compound	functional	remark	activation energy for adatom hopping on the upper terrace [eV]	diffusion barrier for hopping along the lower step edge [eV]	activation energy for hopping down over the step edge, starting at the upper edge [eV]	additional step-edge barrier for hopping down, taken as descent saddle energy minus terrace saddle energy [eV]	push-out barrier for step descent, from the upper edge [eV]	Schwoebel barrier for exchange at the step edge (descent saddle less terrace saddle) [eV]
single Cu adatom at an Ru-substituted B-type step of Cu(111), with every second edge atom replaced by Ru	RPBE	the same calculation in r2SCAN+rVV10 missed its lab check on barriers; the added element's arrangement is assumed	0.048	0.307	0.239	0.009	0.096	-0.134